Computed values

optB88-vdW run on TaSnSe4 [P2/m], 2D slab, number of layers: 2 finished: work function = 5.56 eV
optB88-vdW run on MoTiSe2Te2 [P3m1] finished: density of states within about 0.4 eV of the Fermi level = 0.374 states/eV per atom
LDA run on PbF4 [I4/mmm], sheet, 2 layers finished: electron affinity = 8.83 eV
PBEsol run on ordered Mg0.6Zn0.4O [R-3m], Zn-site Al, sublattice concentration 1/8 finished: substitution energy = -1.59 eV
LDA run on 4H-PbI2 finished: mean electron effective mass = 0.31 electron masses
MACE-MPA-0 (machine-learned potential) run on InScO3 [C2/m], (100) surface, 5.7 Å film finished: surface energy = 0.84 J/m²
PBE run on ordered AsSbS1.5Te1.5 [C2/m], (010) surface, 4.0-Å-thick slab finished: mean distance to the nearest neighbour = 2.469 Å, distance between the film's outermost nuclei = 4.133 Å, shortest distance between two atoms = 2.343 Å
r2SCAN run on ordered AlP0.5As0.5 [R3m], neutral Al vacancy defect (next to 1 As and 3 P), 28-site supercell (remark: doubtful: the moment doesn't fit the electron count, so bands are partly filled on this k-mesh) finished: net spin moment of the cell = 2.852 μB, largest spin moment on one atom = 0.207 μB
PBE run on Sc5AlN6 [P31m] (remark: doubtful) finished: static dielectric constant = 25.3
HSE06@PBE run on Ta2O5 [Cmmm], (010) surface, 13.1-Å-thick slab finished: electron affinity = 4.06 eV [measured: Ta2O5 (phase not stated): electron affinity 3.3 eV]
PET-OMat-S+D3(BJ) (machine-learned potential) run on ordered RbCl0.5I0.5 [P4/mmm] finished: volume = 36.1 Å³ per atom
r²SCAN+D3(BJ) run on KRb2Bi [F-43m] (remark: doubtful) finished: hole mass (harmonic mean over directions) = 0.919 m_e
PBE run on YRuBi [F-43m], (110) surface, 7.1 Å film finished: mean distance to the nearest neighbour = 2.760 Å, distance between the film's outermost nuclei = 4.694 Å, shortest distance between two atoms = 2.714 Å
LDA run on ordered MoSSe0.5Te0.5 [P3m1], Se-site Bi, sublattice concentration 1/4 (remark: doubtful) finished: net spin moment of the cell = 0.001 μB, largest spin moment on one atom = 0.000 μB
PBE run on ordered ZnSn0.25Ge0.25Si0.5N2 [P1] finished: mean electron effective mass = 0.21 electron masses
PW91 run on InAlGa2S6 [Cm], (010) surface, 5.5 Å film finished: electron affinity = 4.19 eV
revPBE run on TiTaSiGe [Pmn21] (remark: doubtful: it includes the strain energy of another functional's geometry) finished: formation energy = -0.31 eV per atom
PBEsol run on ordered In0.5Al0.375Ga0.125Sb [I-4m2] finished: energy of mixing from InAlSb2 and InGaSb2 in the P-4m2 structure = 0.707 meV/atom
r2SCAN run on InAl5As6 [P1], neutral As vacancy defect (site 2 of 6), 24-site supercell finished: mean outward shift of the defect site's first shell of neighbours = -0.091 Å, largest shift of a host atom = 0.963 Å
r²SCAN+rVV10 run on BN [P-6m2], 2D slab, number of layers: 3 finished: ionization potential = 6.02 eV
PBEsol run on ordered W0.5Mo0.5 [Cmmm], (010) surface, 6.7-Å-thick slab finished: work function = 4.87 eV
PBE+D3(BJ) run on TiSnS3Te [P3m1], neutral Ti vacancy defect, 24-atom cell, chemical potentials of the pure elements finished: formation energy = 4.13 eV
PBE+D3(BJ) run on TaNbSSe3 [P3m1], Bi substituting for Se (site 2 of 6), 1 in 18 finished: density of states within about 0.4 eV of the Fermi level = 0.627 states/eV per atom
r2SCAN run on LaFeO3 [R-3c], La-site Cd, 25% Cd doping finished: density of states within about 0.4 eV of the Fermi level = 0.289 states/eV per atom, spin polarisation near the Fermi level = -27.07 %, net spin moment of the cell = 16.62 μB, largest spin moment on one atom = 3.653 μB